crystal	symmetry	functional	shear modulus (Hill average) [GPa]	Young's modulus (Hill average) [GPa]	Poisson's ratio (Hill average)	longitudinal speed of sound in a polycrystal [km/s]	transverse speed of sound in a polycrystal [km/s]	elastic Debye temperature [K]
orthorhombic Co2MoW	Cmmm	MACE-MPA-0 (machine-learned potential)	102.5	273.9	0.336	5.724	2.843	403.8